DFT results

Calculations on AgMgSn2Sr [I-4m2] with GGA-PBEsol yield an elastic constant C33 of 96.22 GPa, an elastic constant C44 of 25.77 GPa, a Poisson's ratio (Hill average) of 0.286, a longitudinal speed of sound in a polycrystal of 3.760 km/s, a transverse speed of sound in a polycrystal of 2.059 km/s and an elastic Debye temperature of 231.5 K.
Calculations on BaCaBiF [P4/nmm] with LDA yield an elastic constant C33 of 51.82 GPa, an elastic constant C44 of 22.24 GPa, a Poisson's ratio (Hill average) of 0.285, a longitudinal speed of sound in a polycrystal of 3.329 km/s, a transverse speed of sound in a polycrystal of 1.826 km/s and an elastic Debye temperature of 199.1 K.
With r²SCAN, we obtain for N3YZr2 [P-3m1] an elastic constant C33 of 425.0 GPa, an elastic constant C44 of 169.7 GPa, a Poisson's ratio (Hill average) of 0.223, a longitudinal speed of sound in a polycrystal of 8.034 km/s, a transverse speed of sound in a polycrystal of 4.798 km/s and an elastic Debye temperature of 676.4 K.
Calculations on Bi2KLiMg2 [P4mm] with GGA-PBEsol yield an elastic constant C33 of 21.59 GPa, an elastic constant C44 of 2.74 GPa and a Poisson's ratio (Hill average) of 0.308.
Calculations on InSb2Zn2 [P-3m1] with HSE06 yield an elastic constant C33 of 63.87 GPa, an elastic constant C44 of 7.85 GPa and a Poisson's ratio (Hill average) of 0.366.
Calculations on Cu3GaTi2 [P4/mmm] with GGA-PBEsol yield an elastic constant C33 of 166.8 GPa, an elastic constant C44 of 53.18 GPa, a largest spin moment on one atom of 0.266 μB and a Poisson's ratio (Hill average) of 0.403.
Calculations on C2V2Zr [R-3m] with GGA-PBEsol yield an elastic constant C33 of 408.7 GPa, an elastic constant C44 of 77.96 GPa, a Poisson's ratio (Hill average) of 0.283, a longitudinal speed of sound in a polycrystal of 7.645 km/s, a transverse speed of sound in a polycrystal of 4.206 km/s and an elastic Debye temperature of 617.3 K.
With GGA-PBEsol, we obtain for Hf2As3S [P4mm] an elastic constant C33 of 250.0 GPa, an elastic constant C44 of 58.86 GPa, a Drude plasma energy (mean over directions) of 5.067 eV, a Drude plasma energy (in the basal plane) of 6.141 eV, a Drude plasma energy (along c) of 1.262 eV and a resistivity times mean free path, ρλ (mean over directions) of 19.59 10⁻¹⁶ Ω m².
With HSE06, we obtain for AuBa2FO2 [R-3m] an elastic constant C33 of 48.88 GPa, an elastic constant C44 of 11.94 GPa, a Poisson's ratio (Hill average) of 0.382, a longitudinal speed of sound in a polycrystal of 3.129 km/s, a transverse speed of sound in a polycrystal of 1.367 km/s and an elastic Debye temperature of 162.2 K.
With GGA-PBEsol, we obtain for MgSnSe3 [R-3] an elastic constant C33 of 82.63 GPa, an elastic constant C44 of 17.76 GPa, a Poisson's ratio (Hill average) of 0.339, a longitudinal speed of sound in a polycrystal of 4.093 km/s, a transverse speed of sound in a polycrystal of 2.020 km/s and an elastic Debye temperature of 233.1 K.
With HSE06, we obtain for Ba2RhRuSi2 [P-4m2] (remark: doubtful: it relaxed to a cell whose proportions differ from the given one's by over 8%) an elastic constant C33 of 19.28 GPa, an elastic constant C44 of 5.54 GPa, a Poisson's ratio (Hill average) of 0.227, a longitudinal speed of sound in a polycrystal of 3.351 km/s, a transverse speed of sound in a polycrystal of 1.992 km/s and an elastic Debye temperature of 214.9 K.
With HSE06, we obtain for Ta3W2Cu [P4/mmm] an elastic constant C33 of 310.6 GPa, an elastic constant C44 of 40.07 GPa, a Poisson's ratio (Hill average) of 0.388, a longitudinal speed of sound in a polycrystal of 4.200 km/s, a transverse speed of sound in a polycrystal of 1.794 km/s and an elastic Debye temperature of 238.0 K.
Calculations on Ge4Ni2TiZr [P4mm] with HSE06 yield an elastic constant C33 of 177.4 GPa, an elastic constant C44 of 89.38 GPa, a Poisson's ratio (Hill average) of 0.288, a longitudinal speed of sound in a polycrystal of 5.384 km/s, a transverse speed of sound in a polycrystal of 2.937 km/s and an elastic Debye temperature of 393.6 K.
Calculations on Sn3Ge2C [I-4m2] with GGA-PBEsol yield an elastic constant C33 of 100.9 GPa, an elastic constant C44 of 42.04 GPa, a Poisson's ratio (Hill average) of 0.288, a Vickers hardness (empirical estimate) of 5.025 GPa, a longitudinal speed of sound in a polycrystal of 4.333 km/s and a transverse speed of sound in a polycrystal of 2.364 km/s.
Calculations on Nb2Si2Ta [P4/mbm] with HSE06 yield an elastic constant C33 of 331.1 GPa, an elastic constant C44 of 147.2 GPa, a highest zone-centre vibration of the computed cell of 484.0 cm⁻¹, a Poisson's ratio (Hill average) of 0.252, a longitudinal speed of sound in a polycrystal of 6.584 km/s and a transverse speed of sound in a polycrystal of 3.791 km/s.
With GGA-PBEsol, we obtain for LiNa2BiCl6 [R3] an elastic constant C33 of 32.65 GPa, an elastic constant C44 of 8.82 GPa, a Poisson's ratio (Hill average) of 0.341, a longitudinal speed of sound in a polycrystal of 3.313 km/s, a transverse speed of sound in a polycrystal of 1.629 km/s and an elastic Debye temperature of 186.7 K.
With GGA-PBEsol, we obtain for YPd6Sb [P4/mmm] an elastic constant C33 of 225.5 GPa, an elastic constant C44 of 71.51 GPa, a Poisson's ratio (Hill average) of 0.353, a longitudinal speed of sound in a polycrystal of 4.628 km/s, a transverse speed of sound in a polycrystal of 2.207 km/s and an elastic Debye temperature of 291.9 K.
With HSE06, we obtain for Al8NiZr2 [P4/mmm] an elastic constant C33 of 197.1 GPa, an elastic constant C44 of 62.56 GPa, a Poisson's ratio (Hill average) of 0.248, a longitudinal speed of sound in a polycrystal of 6.999 km/s, a transverse speed of sound in a polycrystal of 4.053 km/s and an elastic Debye temperature of 526.8 K.
Calculations on GaHfPt [P6_3/mmc] with optB88-vdW yield an elastic constant C33 of 184.3 GPa, an elastic constant C44 of 40.91 GPa, a Poisson's ratio (Hill average) of 0.343, a longitudinal speed of sound in a polycrystal of 4.049 km/s, a transverse speed of sound in a polycrystal of 1.978 km/s and an elastic Debye temperature of 256.4 K.
With PBEsol+D3, we obtain for BrCaCl2SbSr2 [P4/mmm] an elastic constant C33 of 97.78 GPa, an elastic constant C44 of 12.03 GPa, a highest zone-centre vibration of the computed cell of 251.9 cm⁻¹, a Poisson's ratio (Hill average) of 0.251, a longitudinal speed of sound in a polycrystal of 4.083 km/s and a transverse speed of sound in a polycrystal of 2.355 km/s.
Calculations on Co2InPdSb [P3m1] with r²SCAN yield an elastic constant C33 of 240.6 GPa, an elastic constant C44 of 53.16 GPa, a Poisson's ratio (Hill average) of 0.324, a longitudinal speed of sound in a polycrystal of 4.770 km/s, a transverse speed of sound in a polycrystal of 2.434 km/s and an elastic Debye temperature of 321.2 K.
With GGA-PBEsol, we obtain for N3Ti4 [I4/mmm] an elastic constant C33 of 458.2 GPa, an elastic constant C44 of 143.1 GPa, a Poisson's ratio (Hill average) of 0.276, a longitudinal speed of sound in a polycrystal of 8.993 km/s, a transverse speed of sound in a polycrystal of 5.002 km/s and an elastic Debye temperature of 756.5 K.
With GGA-PBEsol, we obtain for CuLaMg [P4/nmm] an elastic constant C33 of 60.09 GPa, an elastic constant C44 of 18.33 GPa, a Drude plasma energy (mean over directions) of 3.691 eV, a Drude plasma energy (in the basal plane) of 4.195 eV, a Drude plasma energy (along c) of 2.383 eV and a resistivity times mean free path, ρλ (mean over directions) of 15.00 10⁻¹⁶ Ω m².
Calculations on BrPZn2 [I-42d] with GGA-PBEsol yield an elastic constant C33 of 74.43 GPa, an elastic constant C44 of 25.02 GPa, a Poisson's ratio (Hill average) of 0.324, a longitudinal speed of sound in a polycrystal of 4.090 km/s, a transverse speed of sound in a polycrystal of 2.086 km/s and an elastic Debye temperature of 245.1 K.